Formula & Space group & Method & E_form [eV atom⁻¹] \\
\hline
AgCa2 & I4/mcm & r2SCAN & -0.22 \\
CaCu4Zn4 & I4/m & r2SCAN & -0.11 \\
CoGaV2 & P4/mmm & r2SCAN & -0.23 \\
Ba2FeO6Ti & P3m1 & r2SCAN+U & -2.78 \\
GaIr4Nb3 & P4/mmm & r2SCAN & -0.60 \\
BCs2HO2 & Cmc21 & r2SCAN & -1.67 \\
Ca3In2O6 & Pmc21 & r2SCAN & -2.58 \\
C2I3N2Rb & Pmmn & r2SCAN+rVV10 & -0.01 \\
C12H36Cl2P4W & I-42m & r2SCAN+rVV10 & -0.25 \\
K2O6TaU & Fm-3m & r2SCAN+U & -3.09 \\
CaGe(SO4)3 & R3c & r2SCAN & -1.74 \\
BNb3Si & Cmcm & r2SCAN & -0.65 \\